Within PBEsol, tin substituting for thallium in cubic TlInCs2H6 [No. 225] (1 in every 4 substituted) (remark: doubtful: the k-mesh, or the interpolation on it, may be too coarse) is found to have a lattice parameter along the a axis of 8.972 Å, an avg. dopant–NN distance (6 neighbors) of 2.293 Å and a relative change in mean atomic volume of 4.108 %.
CoAgAl4 [R-3m] was studied in PBE, where its lattice parameter along the a axis equals 4.141 Å, its unit-cell edge length c equals 20.67 Å, its crystal density equals 4.458 g/cc, its ⟨d_NN⟩ equals 2.438 Å and its separation of the closest pair of atoms equals 2.347 Å.